Calculated properties

PdAlSn in F-43m by LDA => DOS within ~0.2 eV of E_F 0.328 states/eV per atom, Fermi velocity averaged over the Fermi surface 10.15 10⁵ m/s